DFT results

We ran rev-vdW-DF2 on the reaction AlH(CH3)2* → Al(CH3)2* + H* on Al-terminated RuAl(100) precovered with 1.9 chd per nm² (1.61 nm² cell, chd: 1,3-cyclohexadiene) (remark: the program warned about an electronic state) and found that its d(Al–H) at the transition state for the bond being cleaved is 3.69 Å, its absolute value of the transition-state imaginary frequency, frozen slab is 276 cm-1, its q_Bader(ads) at the TS is -0.39 e and its ZPE correction to the forward barrier is -0.10 eV.

When H elimination from AlH3(N(CH3)3)* on Ir(111) precovered by 6.8 Cl/nm², yielding AlH2(N(CH3)3)* + H* (slab cell with a surface area of 1.03 nm²) is calculated with rev-vdW-DF2 (remark: the saddle has no imaginary mode on a rigid slab), the d(Al–H) at the transition state for the bond being cleaved is 1.97 Å, the q_Bader(ads) at the TS is 1.50 e and the ZPE correction to the forward barrier is 0.01 eV.